compound & space group & method & E$_{f}$ [eV per atom] \\
\hline
ordered Mg$_{0.5}$Hg$_{0.5}$Se$_{0.5}$Te$_{0.5}$ & P3m1 & DFT (PBEsol) & -0.56 \\
Zr2Se3Te & P-6m2 & r2SCAN+D3(BJ) & -1.28 \\
TiNb2In & P42/mmc & hybrid DFT (HSE06) & -0.07 \\
MoAl5 & P6322 & PET-OMAD-S (machine-learned potential) & -0.23 \\
Sc3Ga2N5 & I-4m2 & r2SCAN+rVV10 & -1.39 \\
V2InO6 & C2/m & DFT (PBEsol) & -2.21 \\
RbTlHg$_{2}$Sb$_{2}$ & P$\bar{3}$m1 & hybrid DFT (HSE06) & -0.21 \\
TaCoNiTi & F-43m & BLYP & -0.25 \\